Task: estimate the r2SCAN+rVV10 result for KTl₄I₅ in Immm, orthorhombic.
Answer: average on-site IFC (K) 28 N/m, average on-site IFC (Tl) 23 N/m and average on-site IFC (I) 26 N/m

Q: What does r²SCAN give for L12 LaPd₃?
A: The plasma frequency ω_p is 4.6 eV, the ⟨v_F²⟩^(1/2) is 0.81 ×10⁶ m/s, the total DOS at the Fermi level (both spins) is 0.23 per eV per atom, the λ is 0.13, the electron-phonon coupling parameter for transport is 0.15 and the energy below which phonons contribute 50% of the transport coupling constant λ_tr is 11 meV.

Task: estimate the HSE06+SOC result for LaMgSn₂ in I-42m, tetragonal.
Answer: S_undoped(300 K) -1 μV/K, S_undoped(600 K) 4 μV/K and S_undoped(900 K) 12 μV/K

Task: estimate the r2SCAN+SOC result for n-type conduction in Cu₂HgSnTe₄ in I-42m, tetragonal (remark: The undoped crystal's own electrons and holes change the coefficient by 10 μV/K or more up to 10¹⁹ per cm³ at 300 K, up to 10²⁰ at 600 K and up to 10²⁰ at 900 K, and the second set's often at heavier doping and lower temperature too. Those values hang on the overlap, and on giving electrons and holes the same relaxation time. r2SCAN can close a real gap. HSE06 gives these bands a gap of 0.19 eV).
Answer: Seebeck coefficient (1e+18 cm⁻³ doping, 900 K) -24 μV/K, Seebeck coefficient (1e+19 cm⁻³ doping, 900 K) -29 μV/K, Seebeck coefficient (1e+20 cm⁻³ doping, 900 K) -64 μV/K and Seebeck coefficient (1e+21 cm⁻³ doping, 900 K) -49 μV/K

Task: estimate the r²SCAN result for V₅S₄ in I4/m, tetragonal (remark: has imaginary modes; without LO-TO splitting).
Answer: highest phonon wavenumber at q = 0 (without LO–TO splitting) 387 cm^-1

Task: estimate the r2SCAN+rVV10 result for Sr₄SbAsO in I4mm, tetragonal (600 K).
Answer: size of cubic forces relative to harmonic forces in per cent for classical thermal motion 24, percentage contribution of four-phonon processes to the scattering of heat-carrying phonons 18 and percentage contribution of tunneling to thermal conductivity 16

Q: What does r2SCAN+rVV10 give for ZnGaAlTe₄ in I-4, tetragonal?
A: The one-dimensional rms displacement of Zn atoms at 0 K is 0.050 angstrom, the one-dimensional rms displacement of Ga atoms at 0 K is 0.046 angstrom, the one-dimensional rms displacement of Al atoms at 0 K is 0.054 angstrom and the one-dimensional rms displacement of Te atoms at 0 K is 0.041 angstrom.

Q: What does r2SCAN+U give for Mn2TiO6 in P-31m?
A: The nearest-neighbour Mn–O distance is 1.89 angstrom and the nearest-neighbour Ti–O distance is 1.98 angstrom.

Q: What does HSE06+SOC give for Ag₂In₂GeSe₆ in Cc, monoclinic?
A: The intrinsic carrier density at 900 K is 1.3e+16 cm⁻³.

Q: What does HSE06+SOC give for n-type conduction in montebrasite (LiAl(PO₄)(OH))?
A: The peak relaxation-time-normalized power factor at 300 K is 3.0 ×10¹⁰ W/(m K² s), the peak relaxation-time-normalized power factor at 600 K is 8.2 ×10¹⁰ W/(m K² s) and the peak relaxation-time-normalized power factor at 900 K is 15 ×10¹⁰ W/(m K² s).

Task: estimate the r2SCAN+rVV10 result for LiNO3·3H2O in Cmcm (remark: has imaginary modes; without LO-TO splitting).
Answer: highest phonon wavenumber at q = 0 (without LO–TO splitting) 3676 cm^-1

Task: estimate the r2SCAN+rVV10 result for CaAs in P-62m, hexagonal (600 K).
Answer: phonon thermal conductivity 2.8 W m-1 K-1, lattice thermal conductivity without isotope scattering 2.8 W m-1 K-1, lattice contribution to the thermal conductivity with 100 nm grains 2.0 W m-1 K-1, thermal diffusivity due to phonons 1.8 mm²/s, isochoric heat capacity Cv 1.57 MJ/(m³ K) and C_v-weighted anharmonic phonon linewidth as % of frequency 2.9

Q: What does r²SCAN give for Ga(IO₃)₃ (gallium iodate) in P6₃, hexagonal (600 K)?
A: The phonon frequency below which 50% of the heat is carried is 35 cm^-1 and the phonon frequency below which 90% of the heat is carried is 116 cm^-1.

Q: What does HSE06+SOC give for n-type conduction in Ga₃AlP₄ in I-42m, tetragonal?
A: The Seebeck coefficient (1e+18 cm⁻³ doping, 300 K) is -516 μV/K, the Seebeck coefficient (1e+19 cm⁻³ doping, 300 K) is -319 μV/K, the Seebeck coefficient (1e+20 cm⁻³ doping, 300 K) is -136 μV/K and the Seebeck coefficient (1e+21 cm⁻³ doping, 300 K) is -40 μV/K.

Q: What does HSE06+SOC give for free holes in TlAlSe₂ in I4/mcm, tetragonal?
A: The peak relaxation-time-normalized power factor at 300 K is 8.6 ×10¹⁰ W/(m K² s), the peak relaxation-time-normalized power factor at 600 K is 18 ×10¹⁰ W/(m K² s) and the peak relaxation-time-normalized power factor at 900 K is 27 ×10¹⁰ W/(m K² s).

Q: What does r²SCAN give for Ba2MoO3F4 in Cc?
A: The ε_s is 14.

Task: estimate the r²SCAN result for benitoite-type BaTiGe₃O₉ (remark: has imaginary modes).
Answer: wavenumber of the most imaginary phonon mode -29 cm^-1 and maximum phonon frequency 934 cm^-1

Task: estimate the r²SCAN result for TaO2 in I41/a (at 600 K).
Answer: phonon thermal conductivity 3.3 W m-1 K-1, lattice thermal conductivity without isotope scattering 3.3 W m-1 K-1, lattice contribution to the thermal conductivity with 100 nm grains 2.9 W m-1 K-1, thermal diffusivity due to phonons 1.0 mm²/s, isochoric heat capacity Cv 3.28 MJ/(m³ K) and C_v-weighted anharmonic phonon linewidth as % of frequency 5.4

Task: estimate the r²SCAN result for AgMgRhF₆ in P-31c, trigonal (300 K).
Answer: size of cubic forces relative to harmonic forces in per cent for classical thermal motion 19, percentage contribution of four-phonon processes to the scattering of heat-carrying phonons 13 and percentage contribution of tunneling to thermal conductivity 12

Task: estimate the r²SCAN result for CaZn₂WN₄ in Pmn2₁, orthorhombic (300 K).
Answer: size of cubic forces relative to harmonic forces in per cent for classical thermal motion 16, percentage contribution of four-phonon processes to the scattering of heat-carrying phonons 6 and percentage contribution of tunneling to thermal conductivity 3

Q: What does r²SCAN give for BaGd₂ZnO₅ in Pnma, orthorhombic (600 K)?
A: The a-axis phonon thermal conductivity κ_ph is 1.5 W m-1 K-1, the LTC along the b-axis is 2.1 W m-1 K-1 and the phonon thermal conductivity parallel to c is 1.6 W m-1 K-1.

Task: estimate the r²SCAN result for Ho2Ge2O7 in P41212.
Answer: electronic dielectric constant 3.50, ε_0 − ε_∞ 7.17, refr. index 1.87, n_max − n_min 0.012, optical reflectivity at photon energies below E_g 0.092 and electronic polarizability 15.4 Å³ per formula unit

Q: What does r²SCAN give for Ca₉In₃O₂ in C2/m, monoclinic?
A: The V/N is 26 A^3/atom.

Q: What does r²SCAN give for NbSb₂ (niobium diantimonide) in C2/m, monoclinic?
A: The average phonon frequency is 154 cm^-1, the T_D derived from the average phonon frequency is 296 K, the largest phonon band gap is 0 cm^-1, the zero-point energy correction is 28.7 meV per atom and the constant-volume specific heat (Cv, 298 K) is 0.211 kJ/(kg K).

Q: What does r²SCAN give for Zr₅C₃N₂ in R-3m, rhombohedral?
A: The superconducting critical temperature T_c at μ* = 0.10 is 1.5 K and the superconducting critical temperature T_c at μ* = 0.16 is 0.18 K.

Q: What does HSE06+SOC give for n-type conduction in Ba₂Cu₂ZrS₅ in C2/m, monoclinic?
A: The peak relaxation-time-normalized power factor at 300 K is 5.7 ×10¹⁰ W/(m K² s), the peak relaxation-time-normalized power factor at 600 K is 16 ×10¹⁰ W/(m K² s) and the peak relaxation-time-normalized power factor at 900 K is 24 ×10¹⁰ W/(m K² s).

Q: What does r²SCAN give for 1T-Nb2CS2 in P-3m1?
A: The bulk resistivity at room temperature is 91 μΩ-cm.

Task: estimate the HSE06+SOC result for free holes in shortite Na₂Ca₂(CO₃)₃.
Answer: Seebeck coefficient (1e+18 cm⁻³ doping, 600 K) 731 μV/K, Seebeck coefficient (1e+19 cm⁻³ doping, 600 K) 532 μV/K, Seebeck coefficient (1e+20 cm⁻³ doping, 600 K) 335 μV/K and Seebeck coefficient (1e+21 cm⁻³ doping, 600 K) 148 μV/K

Task: estimate the r²SCAN result for O 1s in cubic hafnium dioxide (reference: IrO2, in space group 136).
Answer: binding energy below the valence band edge 528.32 eV, chemical shift of the core level -1.68 eV, initial-state CLS -3.30 eV and core-level shift due to final-state effects 1.63 eV

Q: What does r²SCAN give for NiCuAuZn in Pmmm, orthorhombic?
A: The temperature coefficient of resistivity at 300 K is 0.35 % per K, the electrical resistivity at 77 K is 0.95 μΩ-cm, the resistivity of a 8 nm nanowire along the most favorable of the three axes at 300 K is 17 μΩ-cm, the current-weighted electron mean free path at 300 K is 26 nm, the transport relaxation time τ_tr (Drude model, 300 K) is 30 fs and the electronic thermal conductivity from the Wiedemann–Franz law at 300 K is 140 W m-1 K-1.

Task: estimate the HSE06+SOC result for n-type conduction in NaNbN₂ in R-3m, rhombohedral.
Answer: Seebeck coefficient (1e+18 cm⁻³ doping, 900 K) -717 μV/K, Seebeck coefficient (1e+19 cm⁻³ doping, 900 K) -519 μV/K, Seebeck coefficient (1e+20 cm⁻³ doping, 900 K) -325 μV/K and Seebeck coefficient (1e+21 cm⁻³ doping, 900 K) -162 μV/K

Q: What does HSE06 give for free holes in PuBr3-type neodymium(III) bromide?
A: The Seebeck coefficient (1e+18 cm⁻³ doping, 600 K) is 627 μV/K, the Seebeck coefficient (1e+19 cm⁻³ doping, 600 K) is 430 μV/K, the Seebeck coefficient (1e+20 cm⁻³ doping, 600 K) is 238 μV/K and the Seebeck coefficient (1e+21 cm⁻³ doping, 600 K) is 93 μV/K.